Simulation summary

the third transition state for Al–As bond cleavage in Al(OH)2(H2O)-AsH2 (AlAs cluster model) by H3PO4 in water (3 further explicit waters, etchant at 1 mol/L, a path on which the metal first binds the new group; at this point: H transfer) was studied in B3LYP-D4/C-PCM, where its Al-As distance (bond to the leaving group) equals 2.498 Å and its magnitude of the imaginary frequency equals 1166 cm-1.